{"formula": "TaPtS2Se2", "sg": "P2/m, #10", "case": "at 4 GPa", "xc": "r2SCAN+D3(BJ)", "volume per atom [Å³/atom]": 19.4}
{"formula": "PbNbNO2", "sg": "P4/mmm, #123", "case": "at 12 GPa", "xc": "DFT-LDA", "volume per atom [Å³/atom]": 12.3}
{"formula": "Mg5Sc3", "sg": "I4/mmm", "xc": "hybrid DFT (HSE06)", "volume per atom [Å³/atom]": 23.0}
{"formula": "Mg4MnCd3S4Te4", "sg": "Cm, #8", "case": "+3% uniaxial strain along [010]", "xc": "DFT (r2SCAN)", "volume per atom [Å³/atom]": 28.6}
{"formula": "magnesium indium telluride (MgIn2Te4)", "sg": "I422, #97", "case": "at 4 GPa", "xc": "DFT (r2SCAN)", "volume per atom [Å³/atom]": 29.7}
{"formula": "SNF3", "sg": "Pnma, #62", "xc": "SevenNet-0+D3(BJ) (machine-learned potential)", "volume per atom [Å³/atom]": 15.0}
{"formula": "Zr2CrN (zirconium chromium nitride)", "sg": "P6_3/mmc, #194", "xc": "DFT (PBEsol)", "remark": "not the ground state", "volume per atom [Å³/atom]": 15.1}
{"formula": "Cd4SnS3Te2", "sg": "R3m, #160", "xc": "rev-vdW-DF2", "volume per atom [Å³/atom]": 24.1}